Simulation summary

formula; symmetry; method; result
SbP5; Cm, #8; r2SCAN+rVV10; "√⟨u²⟩ per Cartesian component for Sb at 298 K 0.137 Å; √⟨u²⟩ per Cartesian component for P at 298 K 0.123 Å"
Mn3FeO8; P63mc; r2SCAN+U; "√⟨u²⟩ per Cartesian component for Mn at 298 K 0.057 Å; √⟨u²⟩ per Cartesian component for Fe at 298 K 0.061 Å; √⟨u²⟩ per Cartesian component for O at 298 K 0.069 Å"
AgGaSeS; Cc, #9; r2SCAN; "√⟨u²⟩ per Cartesian component for Ag at 298 K 0.173 Å; √⟨u²⟩ per Cartesian component for Ga at 298 K 0.108 Å; √⟨u²⟩ per Cartesian component for Se at 298 K 0.117 Å; √⟨u²⟩ per Cartesian component for S at 298 K 0.115 Å"
In5GaS8; I-4; r2SCAN; "√⟨u²⟩ per Cartesian component for In at 298 K 0.131 Å; √⟨u²⟩ per Cartesian component for Ga at 298 K 0.123 Å; √⟨u²⟩ per Cartesian component for S at 298 K 0.126 Å"
CdSiAsP; I212121; r2SCAN; "√⟨u²⟩ per Cartesian component for Cd at 298 K 0.114 Å; √⟨u²⟩ per Cartesian component for Si at 298 K 0.085 Å; √⟨u²⟩ per Cartesian component for As at 298 K 0.090 Å; √⟨u²⟩ per Cartesian component for P at 298 K 0.090 Å"
HgGaSbTe; R3m, #160; r2SCAN+rVV10; "√⟨u²⟩ per Cartesian component for Hg at 298 K 0.189 Å; √⟨u²⟩ per Cartesian component for Ga at 298 K 0.126 Å; √⟨u²⟩ per Cartesian component for Sb at 298 K 0.121 Å; √⟨u²⟩ per Cartesian component for Te at 298 K 0.145 Å"
Bi2NiInO6; Pc, #7; r2SCAN+U; "√⟨u²⟩ per Cartesian component for Bi at 298 K 0.076 Å; √⟨u²⟩ per Cartesian component for Ni at 298 K 0.070 Å; √⟨u²⟩ per Cartesian component for In at 298 K 0.070 Å; √⟨u²⟩ per Cartesian component for O at 298 K 0.088 Å"
CrO(SeO4); P-1, #2; r2SCAN; "√⟨u²⟩ per Cartesian component for Cr at 298 K 0.067 Å; √⟨u²⟩ per Cartesian component for Se at 298 K 0.066 Å; √⟨u²⟩ per Cartesian component for O at 298 K 0.099 Å"
ordered Cd0.5Zn0.5Te; R3m, #160; r2SCAN+rVV10; "√⟨u²⟩ per Cartesian component for Cd at 298 K 0.155 Å; √⟨u²⟩ per Cartesian component for Zn at 298 K 0.138 Å; √⟨u²⟩ per Cartesian component for Te at 298 K 0.128 Å"
B2S2O9; C2, #5; r2SCAN+rVV10; "√⟨u²⟩ per Cartesian component for B at 298 K 0.080 Å; √⟨u²⟩ per Cartesian component for S at 298 K 0.074 Å; √⟨u²⟩ per Cartesian component for O at 298 K 0.093 Å"
BaAg2VSeS3; P1; r2SCAN; "√⟨u²⟩ per Cartesian component for Ag at 298 K 0.187 Å; √⟨u²⟩ per Cartesian component for Ba at 298 K 0.127 Å; √⟨u²⟩ per Cartesian component for V at 298 K 0.113 Å; √⟨u²⟩ per Cartesian component for Se at 298 K 0.127 Å; √⟨u²⟩ per Cartesian component for S at 298 K 0.130 Å"
AgBi2RuO6; R3; r2SCAN; "√⟨u²⟩ per Cartesian component for Ag at 298 K 0.145 Å; √⟨u²⟩ per Cartesian component for Bi at 298 K 0.100 Å; √⟨u²⟩ per Cartesian component for Ru at 298 K 0.082 Å; √⟨u²⟩ per Cartesian component for O at 298 K 0.111 Å"
Cu2MnSnTe3S; Cm, #8; r2SCAN+rVV10; "√⟨u²⟩ per Cartesian component for Cu at 298 K 0.138 Å; √⟨u²⟩ per Cartesian component for Mn at 298 K 0.126 Å; √⟨u²⟩ per Cartesian component for Sn at 298 K 0.110 Å; √⟨u²⟩ per Cartesian component for Te at 298 K 0.112 Å; √⟨u²⟩ per Cartesian component for S at 298 K 0.112 Å"
SrZn2WN4; I-42m, #121; r2SCAN; "√⟨u²⟩ per Cartesian component for Sr at 298 K 0.092 Å; √⟨u²⟩ per Cartesian component for Zn at 298 K 0.086 Å; √⟨u²⟩ per Cartesian component for W at 298 K 0.062 Å; √⟨u²⟩ per Cartesian component for N at 298 K 0.086 Å"
Cr2TiO4; I41/amd, #141; r2SCAN+U; "√⟨u²⟩ per Cartesian component for Cr at 298 K 0.093 Å; √⟨u²⟩ per Cartesian component for Ti at 298 K 0.082 Å; √⟨u²⟩ per Cartesian component for O at 298 K 0.104 Å"
PtS2O6F2; P-3, #147; r2SCAN+rVV10; "√⟨u²⟩ per Cartesian component for Pt at 298 K 0.116 Å; √⟨u²⟩ per Cartesian component for S at 298 K 0.121 Å; √⟨u²⟩ per Cartesian component for O at 298 K 0.151 Å; √⟨u²⟩ per Cartesian component for F at 298 K 0.169 Å"